[r²SCAN] tetragonal MnPd8 [I4/mmm], non-spin-polarized: near-Fermi-level density of states (DOS, window half-width ≈ 0.4 eV) = 1.651 states/eV per atom, energy difference ΔE with respect to the ferromagnetically initialised state = 2971 meV per Mn atom
[LDA] tetragonal La12Ga3Al [P4/mmm]: near-Fermi-level density of states (DOS, window half-width ≈ 0.4 eV) = 1.096 states/eV per atom
[PBEsol] monoclinic InB3P3As [Cm], ε_biax = +1% in the (001) plane, all other strains zero: near-Fermi-level density of states (DOS, window half-width ≈ 0.2 eV) = 0.054 states/eV per atom, energy relative to the unstrained structure = 2.362 meV per atom, half-trace of the in-plane stress tensor (compression negative) = 2.586 GPa
[LDA] CoCu3Al4 [P4/mmm]: total magnetic moment per atom = 0.0 μ_B/atom
[PBEsol] orthorhombic BaCu2SnS4 [I222], pressure: 4 GPa: calculated minimum direct energy gap = 0.454 eV; vs experimental value: BaCu2SnS4 (trigonal, P31) at ambient pressure: band gap = 1.88 eV
[RPA@r²SCAN] orthorhombic V2CoIn [Immm]: E_form = 0.0 eV per atom
[MACE-MPA-0 (machine-learned potential)] hexagonal UCoAl4 [P-62m], +1% axial strain in the [0001] direction: energy relative to the unstrained structure = 0.733 meV per atom, stress along the uniaxial loading direction (positive for tension) = 1.440 GPa
[PBEsol] Al5P2As3 [I-4m2]: E_form = -0.5 eV per atom